DFT results

1. Ga3NAs2 (P3m1), (11-20) surface, 7.5 Å film: DFT-PBE EA 4.27 eV